formula, space group, method, remark, result
Rb2PbO3, Cmc21, DFT-r2SCAN, signs depend on the cell's orientation, piezoelectric matrix element e15 (stress-charge form) 0.17 C/m2; piezoelectric matrix element e24 (stress-charge form) -0.13 C/m2; piezoelectric matrix element e31 (stress-charge form) 0.46 C/m2; piezoelectric matrix element e32 (stress-charge form) -0.49 C/m2; piezoelectric matrix element e33 (stress-charge form) 0.32 C/m2
Ge2ON2, Cmc21, DFT-r2SCAN, signs depend on the cell's orientation, piezoelectric matrix element e15 (stress-charge form) 0.27 C/m2; piezoelectric matrix element e24 (stress-charge form) 0.10 C/m2; piezoelectric matrix element e31 (stress-charge form) 0.08 C/m2; piezoelectric matrix element e32 (stress-charge form) -0.13 C/m2; piezoelectric matrix element e33 (stress-charge form) -0.33 C/m2
Hg2Mg3Se5, I-4m2, r²SCAN+rVV10 and r²SCAN, signs depend on the cell's orientation, piezoelectric matrix element e15 (stress-charge form) -0.32 C/m2; piezoelectric matrix element e31 (stress-charge form) -0.30 C/m2
Sr3B6O11F2, P21, DFT-r2SCAN, signs depend on the cell's orientation, piezoelectric matrix element e34 (stress-charge form) -0.17 C/m2; piezoelectric matrix element e36 (stress-charge form) 0.01 C/m2